Calculations on a neutral missing O atom (VO) (next to 1 Cu and 3 In) in rhombohedral CuInAlO4 (R3m) (28 atoms/cell) with PBEsol yield an average displacement of first-nearest-neighbor atoms away from the defect site of -0.234 Å and a maximum change in position of a host atom of 0.627 Å.
Calculations on orthorhombic Ti2CSi(100) surface (Pmn21) (thickness t = 4.5 Å) with PBEsol (remark: doubtful: it includes the strain energy of another functional's geometry) yield a surface energy γ of 2.73 J/m².
With PBEsol, we obtain for hexagonal Nb3VN4(11-20) surface (P-6m2) (thickness t = 7.3 Å) a workfunction of 4.01 eV.
Calculations on orthorhombic MgGeCSe (Pmm2) with BLYP yield a computed bandgap energy of 0.34 eV.